{"compound": "FeCuAl", "space_group": "P4/nmm", "method": "DFT-r2SCAN", "lowest optical phonon frequency at Γ (imaginary shown as negative) [cm-1]": 134.2}
{"compound": "Ga2AsN", "space_group": "#8", "method": "HISS", "calculated VBM–CBM gap [eV]": 1.91}
{"compound": "InGa5Al2Sb8", "space_group": "#160", "method": "DFT-PBEsol", "average volume per atom [Å3/atom]": 29.5}
{"compound": "Ra2SrS3", "space_group": "#71", "method": "PET-MAD-S 1.6+D3(BJ) (machine-learned potential)", "average volume per atom [Å3/atom]": 32.4}
{"compound": "K2TlTaSe4", "space_group": "#121", "method": "rev-vdW-DF2", "mh* (harmonic average over directions) [m0]": 0.994}
{"compound": "ScZr3N4", "space_group": "#221", "method": "DFT-PBEsol", "electrical resistivity at 300 K [μΩ·cm]": 10.8}
{"compound": "Nb2MoW", "space_group": "Imm2", "method": "optB88-vdW", "remark": "doubtful: it includes the strain energy of another functional's geometry", "NbW–NbMo mixing energy (Fd-3m endmembers as reference) [meV atom⁻¹]": 0.188}
{"compound": "SnPb3CGe3", "space_group": "P3m1", "method": "DFT-HSE06", "B0 [GPa]": 53}